DFT results

We ran r2SCAN meta-GGA on Y2Ga3Si (Pmm2) and found that its first-neighbor distance r(Ga–Si) is 2.37 Å, its shortest Ga–Ga distance is 2.38 Å, its first-neighbor distance r(Y–Ga) is 3.12 Å and its first-neighbor distance r(Y–Si) is 3.12 Å.
We ran r2SCAN meta-GGA on hexagonal La3CuAl3Ge2 (P-62m, hexagonal) and found that its first-neighbor distance r(Cu–Al) is 2.72 Å, its first-neighbor distance r(Al–Ge) is 2.95 Å and its first-neighbor distance r(La–Cu) is 2.96 Å.
When triclinic Ce5C2Cl9 (P-1, triclinic) is calculated with r2SCAN+U, the shortest C–C distance is 1.47 Å, the first-neighbor distance r(Ce–C) is 2.32 Å and the first-neighbor distance r(Ce–Cl) is 2.83 Å.
When RbMgCo2Br8 (P-1) is calculated with r2SCAN+U+rVV10, the first-neighbor distance r(Co–Br) is 2.38 Å, the first-neighbor distance r(Mg–Br) is 2.65 Å and the first-neighbor distance r(Rb–Br) is 3.67 Å.